Q: What does GLLB-SC give for ordered Mg0.75Zn0.25F2 (Immm) (remark: doubtful)?
A: The hole mass (harmonic mean over directions) is 3.136 m_e.

Task: estimate the PBEsol result for rubidium aluminate (Fd-3m) (+1.6% (111) biaxial strain, out-of-plane dimension fixed) (remark: doubtful).
Answer: hole mass (harmonic mean over directions) 1.502 m_e

Q: What does PBE+D3(BJ) give for cubic perovskite cesium tin bromide (-1% strain applied along the [110] axis)?
A: The hole mass (harmonic mean over directions) is 0.048 m_e, the energy relative to the unstrained cell is 0.231 meV/atom and the uniaxial stress, positive in tension is -0.174 GPa.

Q: What does optB88-vdW give for hexagonal Ge2Sb2Te5 (P-3m1) (+1% uniaxial strain along [11-20])?
A: The hole mass (harmonic mean over directions) is 0.085 m_e, the energy relative to the unstrained cell is 0.520 meV/atom and the uniaxial stress, positive in tension is 0.539 GPa.

Q: What does GFN1-xTB (tight binding) give for ordered Zr0.25Ti0.75O2 (Cmmm)?
A: The hole mass (harmonic mean over directions) is 0.879 m_e.

Q: What does PBE+D3(BJ) give for α-Ga4GeO8 (C2/m) (remark: doubtful)?
A: The hole mass (harmonic mean over directions) is 3.157 m_e.

Task: estimate the PBE+D3(BJ) result for Na4SrSe2F2 (P4/mmm) (remark: doubtful).
Answer: hole mass (harmonic mean over directions) 1.370 m_e

Q: What does r2SCAN give for CdAl4O7 (C2/c) (-1.2% strain applied along the [100] axis) (remark: doubtful)?
A: The hole mass (harmonic mean over directions) is 1.694 m_e.

Task: estimate the PBEsol result for Ba2SbI (P3m1) (remark: doubtful).
Answer: hole mass (harmonic mean over directions) 1.340 m_e

Task: estimate the optB86b-vdW result for tetragonal BaTiO3 (P4mm) (remark: doubtful).
Answer: hole mass (harmonic mean over directions) 1.235 m_e

Q: What does r2SCAN+D3(BJ) give for orthorhombic silicon diselenide?
A: The hole mass (harmonic mean over directions) is 1.301 m_e.

Task: estimate the PBEsol result for Ga2AlN3 (Cmc21) (-2.4% (001) biaxial strain, out-of-plane dimension fixed).
Answer: hole mass (harmonic mean over directions) 0.618 m_e, energy relative to the unstrained cell 20.77 meV/atom and mean in-plane stress, positive in tension -12.98 GPa

Task: estimate the GLLB-SC result for rock-salt BaO (Fm-3m).
Answer: hole mass (harmonic mean over directions) 1.046 m_e

Task: estimate the BLYP result for BaSrMoWO8 (I-4) (remark: doubtful).
Answer: hole mass (harmonic mean over directions) 3.323 m_e

Q: What does PBEsol give for a sheet of Hf2ZrS3Se3?
A: The hole mass (harmonic mean over directions) is 0.185 m_e.

Task: estimate the PBE+D3(BJ) result for Sn2SSe3 (P-3m1).
Answer: hole mass (harmonic mean over directions) 0.679 m_e

Task: estimate the vdW-DF-cx result for Li2BaTa2O7 (I4/mmm) (-1.5% strain applied along the [110] axis).
Answer: hole mass (harmonic mean over directions) 1.341 m_e

Q: What does PBE give for GaScBN3 (P3m1) (in the GaAlBN3 lattice) (remark: doubtful)?
A: The hole mass (harmonic mean over directions) is 0.773 m_e.

Task: estimate the LDA (VWN) result for MgCdZnO3 (P3m1) (remark: doubtful).
Answer: hole mass (harmonic mean over directions) 1.072 m_e

Q: What does r2SCAN give for SnSi5Ge6 (Pm)?
A: The hole mass (harmonic mean over directions) is 0.143 m_e.

Task: estimate the PBEsol result for ordered Ta0.5Nb0.5VO5 (P4) (remark: doubtful).
Answer: hole mass (harmonic mean over directions) 1.683 m_e

Q: What does rSCAN give for Hf2ZrSnO8 (Pmm2) (remark: doubtful)?
A: The hole mass (harmonic mean over directions) is 1.504 m_e.

Q: What does LDA give for ZrWO5 (I4mm) (7.5 GPa) (remark: doubtful)?
A: The hole mass (harmonic mean over directions) is 1.554 m_e.

Q: What does r2SCAN+D3(BJ) give for ordered MoSe1.25S0.75 (Cm) (+1% strain applied along the [010] axis)?
A: The hole mass (harmonic mean over directions) is 0.827 m_e, the energy relative to the unstrained cell is 1.027 meV/atom and the uniaxial stress, positive in tension is 1.782 GPa.

Task: estimate the PBEsol result for ordered Ba0.5Sr0.5Zr0.5Ti0.5O3 (Pmm2) (remark: doubtful).
Answer: hole mass (harmonic mean over directions) 1.276 m_e

Task: estimate the vdW-DF-cx result for GaB3N3P (Pmm2).
Answer: hole mass (harmonic mean over directions) 0.476 m_e

Q: What does PBE give for SnSi5C6 (P3m1) (-2.4% (0001) biaxial strain, out-of-plane dimension fixed)?
A: The hole mass (harmonic mean over directions) is 0.613 m_e, the energy relative to the unstrained cell is 22.44 meV/atom and the mean in-plane stress, positive in tension is -13.74 GPa.

Q: What does PBEsol give for SnHf3O8 (Immm) (in the SnGe3O8 lattice)?
A: The hole mass (harmonic mean over directions) is 1.624 m_e.

Q: What does PBEsol give for ordered SrHf0.5Ti0.5O3 (Amm2) (+2% (001) biaxial strain) (remark: doubtful)?
A: The hole mass (harmonic mean over directions) is 1.473 m_e.

Task: estimate the r2SCAN result for Ba2AlSbO6 (P4/mmm) (remark: doubtful).
Answer: hole mass (harmonic mean over directions) 1.437 m_e

Task: estimate the r2SCAN+D3(BJ) result for Cd2Zn2S3Se (R3m) (-1.5% uniaxial strain along [0001]).
Answer: hole mass (harmonic mean over directions) 0.440 m_e

Task: estimate the PBE result for a nanosheet of ordered W0.5Mo0.5Se2 (both in-plane lattice constants changed by +3%).
Answer: hole mass (harmonic mean over directions) 0.663 m_e